Calculated properties

* GaN (gallium(III) nitride) [P6₃mc, hexagonal], Ga primary knock-on atom (PKA), wurtzite, coordinated by 4 N, 192-atom supercell at 0 K, recoil direction about 3° from [101̄0] and 59° from the direction to a bonded neighbor, impact parameter 0.6 Å with the N atom 3.7 Å ahead: r2SCAN molecular dynamics (remark: not checked against measurements) energy stored in the relaxed damage (after a recoil of 51.4 eV) 16.42 eV
* InGaZnO₄ (indium gallium zinc oxide), O primary knock-on atom (PKA), layered, Ga/Zn-ordered structure, axes b < a < c, bonded to 3 In and 1 Zn, 182-atom cell at 0 K, kicked along [0.04 1 0.49], 31° from pointing at a bonded neighbour, on a line that passes 1.1 Å from the O atom 2.6 Å ahead, one trajectory after a recoil of 20.6 eV: PBEsol on r2SCAN geometries (remark: not checked against measurements) energy stored in the relaxed damage 5.50 eV
* Si₂N₂O (disilicon dinitride oxide), Si primary knock-on atom (PKA), sinoite structure, c < b < a, PKA bonded to 3 N and 1 O, 200-atom cell, 0 K, recoil along [0.15 0.22 -1], 48° from the nearest bond direction, impact parameter 0.8 Å to the N atom 3.1 Å ahead, single trajectory at E_PKA = 61.6 eV: r2SCAN (remark: not checked against measurements) energy stored in the relaxed damage 6.67 eV
* Sb2Te3, recoiling Te atom, tetradymite structure, bonded to 6 Sb, 140-atom cell at 0 K, at r2SCAN+rVV10's lattice, kicked along [0.07 -1 0.93 0.13], 47° from pointing at a bonded neighbour, on a line that passes 1.9 Å from the Te atom 4.0 Å ahead: r2SCAN molecular dynamics (remark: not checked against measurements) energy stored in the relaxed damage (after a recoil of 13.1 eV) 4.33 eV, energy stored in the relaxed damage (after a recoil of 14.3 eV) 4.21 eV